[PBEsol] BaSi2 (barium disilicide), (11-20)-oriented film, about 10 Å thick, with Ca for the outermost Ba: D(E) averaged from about 0.2 eV below to about 0.2 eV above E_F = 0.371 states/eV per atom
[PBE] NbFeZn2(110) (P4/mmm, #123), 5.8 Å film: D(E) averaged from about 0.2 eV below to about 0.2 eV above E_F = 0.779 states/eV per atom, spin polarisation in the vicinity of the Fermi level = -17.98 %, maximum local spin moment = 2.434 μB
[AM05] RuNiAl2 (P4/mmm, #123): D(E) averaged from about 0.2 eV below to about 0.2 eV above E_F = 0.353 states/eV per atom, average Fermi velocity = 5.304 10⁵ m/s
[BLYP] W2MoSi6 (Fmmm), (100) surface, 9.1 Å film: D(E) averaged from about 0.2 eV below to about 0.2 eV above E_F = 0.512 states/eV per atom
[PBEsol] Hf3S4 (C2/m, #12): D(E) averaged from about 0.2 eV below to about 0.2 eV above E_F = 0.362 states/eV per atom
[PBE+D3(BJ)] 1T-vanadium ditelluride, ultrathin sheet, 2 layers: D(E) averaged from about 0.2 eV below to about 0.2 eV above E_F = 0.669 states/eV per atom, spin polarisation in the vicinity of the Fermi level = -8.55 %, maximum local spin moment = 0.675 μB
[PBE] GeSi3C3Sn(11-20) (R3m, #160), 5.0 Å film: D(E) averaged from about 0.2 eV below to about 0.2 eV above E_F = 0.285 states/eV per atom
[PBE+D3(BJ)] MgCuAl2(001) (Cmcm, #63), 3.6 Å film: D(E) averaged from about 0.2 eV below to about 0.2 eV above E_F = 0.830 states/eV per atom
[PBEsol] AuCu3-type YIn3(111) (Pm-3m, #221), 7.9 Å film (remark: doubtful): D(E) averaged from about 0.2 eV below to about 0.2 eV above E_F = 0.616 states/eV per atom
[PBE] NbMo2(010) (Fmmm, #69), 11.3 Å film: D(E) averaged from about 0.2 eV below to about 0.2 eV above E_F = 0.729 states/eV per atom
[vdW-DF2] NbSi2 (niobium disilicide), (0001)-oriented film, about 13 Å thick, with Hf for the outermost Nb: D(E) averaged from about 0.2 eV below to about 0.2 eV above E_F = 0.572 states/eV per atom
[PBEsol] half-Heusler MgCuSn(110), 8.7 Å film (remark: doubtful): D(E) averaged from about 0.2 eV below to about 0.2 eV above E_F = 0.552 states/eV per atom